Computed values

We ran PET-OMat-S (machine-learned potential) on a neutral Sb vacancy in In2SbTi5 (I4/mmm, #139) (32-atom cell, μi = μi(pure element)) and found that its formation energy is 4.26 eV.
We ran optB86b-vdW on a neutral Ru vacancy (next to 1 Ag, 9 Al and 4 Ru) in AgAl6NiRu2 (Amm2, #38) (30-atom cell, μi = μi(pure element)) (remark: doubtful: it includes the strain energy of another functional's geometry) and found that its formation energy is 1.78 eV.
We ran PBEsol on a neutral Nb vacancy (site 7 of 7) in Nb13W3 (Amm2, #38) (32-atom supercell, Nb-rich conditions) and found that its formation energy is 3.00 eV.
When a neutral Zn vacancy in ordered ZnS0.25Se0.75 (P-43m, #215) (32-atom cell, μi = μi(pure element)) is calculated with r²SCAN+D4, the formation energy is 3.86 eV.
We ran HSE06 on a neutral Ba vacancy in Ba2Se3 (Cmc21) (30-atom cell, Se-rich) and found that its formation energy is 0.19 eV.
When a neutral La vacancy (site 2 of 2) in AgIn3La2 (P3m1, #156) (36-atom cell, μi = μi(pure element)) is calculated with r2SCAN, the formation energy is 3.00 eV.
When neutral Pt on the Si site in PbPt5Si (P4/mmm, #123) (28-atom cell, μi = μi(pure element)) is calculated with r²SCAN+rVV10, the formation energy is 4.21 eV.
When a neutral Li vacancy (site 2 of 2) in AlGa2Li3O6 (C2/m, #12) (36-atom cell, μi = μi(pure element)) is calculated with LDA (remark: doubtful: it includes the strain energy of another functional's geometry), the formation energy is 5.40 eV.
When a neutral Pd interstitial in Pd3S4 (Fd-3m) (56-atom cell, S-rich) is calculated with AM05 (remark: doubtful: it includes the strain energy of another functional's geometry), the formation energy is 1.13 eV.
We ran r2SCAN on neutral Au on the Pd site (site 2 of 4) in Au2CrPd9 (P4/mmm, #123) (24-atom cell, μi = μi(pure element)) (remark: not the ground state; doubtful: it includes the strain energy of another functional's geometry) and found that its formation energy is 0.06 eV.
When a neutral Al vacancy (site 3 of 3) in Al4Cu3La2Zn (P-4m2, #115) (30-atom cell, μi = μi(pure element)) is calculated with PBEsol, the formation energy is 1.87 eV.
When a neutral Rh vacancy (9-fold site) in Y3Rh4In7 (P-1) (28-atom cell, from the pure elements) is calculated with HSE06 (remark: doubtful: it includes the strain energy of another functional's geometry), the formation energy is 1.22 eV.
When a neutral Cs vacancy in As3Cd2CsMg2 (P4mm, #99) (32-atom cell, μi = μi(pure element)) is calculated with MACE-MPA-0 (machine-learned potential), the formation energy is 1.71 eV.
We ran r2SCAN on a neutral Sn vacancy in K2CaSnO4 (P2/m) (32-atom cell, from the pure elements) and found that its formation energy is 10.37 eV.
When a neutral V vacancy in NiSe2V2O10 (P-1) (30-atom cell, from the pure elements) is calculated with r2SCAN, the formation energy is 13.76 eV.
We ran r2SCAN on a neutral Si vacancy in FeB-type hafnium monosilicide (32-atom supercell, Si-rich conditions) and found that its formation energy is 2.68 eV.
We ran PBEsol on neutral Ge on the S site (5-fold site) in Ge6S3SeTe2 (P1, #1) (24-atom cell, μi = μi(pure element)) and found that its formation energy is 1.49 eV.
We ran PBEsol on a neutral Au vacancy in AuRh2Sc5 (Fmmm, #69) (32-atom cell, μi = μi(pure element)) and found that its formation energy is 2.84 eV.
When a neutral Si vacancy (site 1 of 2) in C4NbSi2W (P3m1, #156) (32-atom cell, μi = μi(pure element)) is calculated with SevenNet-0 (machine-learned potential), the formation energy is 7.45 eV.
We ran r²SCAN+D3(BJ) on a neutral S vacancy (site 3 of 6) in ordered Hf0.25Zr0.75S1.5Se0.5 (P1, #1) (24-atom cell, μi = μi(pure element)) and found that its formation energy is 4.38 eV.
When a neutral Se vacancy (site 2 of 3) in Cl6ISe6W (P-1, #2) (28-atom cell, μi = μi(pure element)) is calculated with PET-OMat-S (machine-learned potential) (remark: doubtful: it includes the strain energy of another functional's geometry), the formation energy is 0.17 eV.
We ran PBEsol on a neutral In vacancy (11-fold site) in CoIn5Yb (P4/mmm, #123) (28-atom cell, μi = μi(pure element)) and found that its formation energy is 1.43 eV.
We ran rVV10 on a neutral Te vacancy (site 1 of 12) in BiInSb6Te12 (P1, #1) (40-atom cell, μi = μi(pure element)) and found that its formation energy is 1.55 eV.
When a neutral Ga vacancy (site 5 of 8) in ordered GaP0.125As0.5Sb0.375 (Cm, #8) (32-atom cell, μi = μi(pure element)) is calculated with LDA (remark: doubtful: it includes the strain energy of another functional's geometry), the formation energy is 2.37 eV.
When a neutral Cd vacancy in CdSTe2Zn2 (P3m1, #156) (24-atom cell, μi = μi(pure element)) is calculated with HSE06 (remark: doubtful: it includes the strain energy of another functional's geometry), the formation energy is 3.94 eV.
When neutral Ir on the Au site in AuIrV6 (Pm-3, #200) (32-atom cell, μi = μi(pure element)) is calculated with PBEsol, the formation energy is -1.69 eV.
We ran HSE06 on neutral interstitial B in Nb3S8W (Cm, #8) (36-atom cell, μi = μi(pure element)) (remark: doubtful: it includes the strain energy of another functional's geometry) and found that its formation energy is 0.02 eV.
We ran mBEEF on a neutral H interstitial in BaIrGaO6 (P312) (27-atom cell, from the pure elements) (remark: doubtful: it includes the strain energy of another functional's geometry) and found that its formation energy is -1.36 eV.
We ran PET-OMAD-S (machine-learned potential) on a neutral Pt vacancy (site 2 of 2) in SnPt3Se8 (P-3m1) (36-atom cell, from the pure elements) (remark: doubtful: it includes the strain energy of another functional's geometry) and found that its formation energy is 3.12 eV.
When a neutral Te vacancy (5-fold site) in AsSc4Te4 (C2/m, #12) (27-atom cell, μi = μi(pure element)) is calculated with PBEsol, the formation energy is 3.42 eV.
We ran HSE06 on a neutral Te vacancy (next to 1 Ge, 1 Sb and 2 Sc) in GeSbScTe4 (P1, #1) (28-atom cell, μi = μi(pure element)) (remark: doubtful: it includes the strain energy of another functional's geometry) and found that its formation energy is 1.47 eV.
We ran MACE-MPA-0 (machine-learned potential) on a neutral Zn self-interstitial in CdSSe5Zn5 (Cm, #8) (36-atom cell, μi = μi(pure element)) and found that its formation energy is 1.76 eV.